r2SCAN+rVV10 gives an O atom (in H5O3Si2; bonded to 2 O) of the adsorbed product of the step O-SiH2(SiH3)* + O3 → O-SiH(SiH3)(OOOH)* (earlier: Si3H8 binds at O-H and loses SiH3 as SiH4) on α-cristobalite SiO2(101) with 4.9 single silanols per nm² (coverage 0.61 per nm²) (remark: the product may have lower forms) a smallest bonded O–O distance of 1.41 Å, a length of the longest oxygen–oxygen bond of 1.48 Å and a height above the topmost non-hydrogen atom of the adsorbate-free surface of 2.2 Å.